First-principles data

## corundum (aluminium oxide), $\mathrm{Y_{Al}}$-$\mathrm{Ga_{Al}}$ pair, charge +1, spin 1/2, about C1 symmetry, nucleus: Al with 6 O at 1.80 to 2.02 Å, 2.0 Å from the atom with the most spin
HSE results
remark: the isotropic part lacks core polarization
principal ²⁷Al hyperfine value (smallest in size): -9.94 MHz
principal ²⁷Al hyperfine value (middle in size): -11.8 MHz
principal ²⁷Al hyperfine value (largest in size): -12.3 MHz

## 2H-aluminium nitride, $\mathrm{N_{i}}$-$\mathrm{Sc_{Al}}$ pair, charge 0, spin 1/2, about Cs symmetry, nucleus: Al with 4 N at 1.87 to 1.90 Å, 4.57 Å from the atom with the most spin, mean of 2 alike
HSE results
remark: rough, as it's sensitive to the k-mesh; the isotropic part lacks core polarization
principal ²⁷Al hyperfine value (smallest in size): 3.98 MHz
principal ²⁷Al hyperfine value (middle in size): 4.20 MHz
principal ²⁷Al hyperfine value (largest in size): 5.14 MHz